YIr4Ga6 [I-42m], (001) surface, 4.6 Å film | r2SCAN | mean nearest-neighbour distance: 2.503 Å | film thickness (nucleus to nucleus): 3.657 Å | closest atom–atom distance: 2.441 Å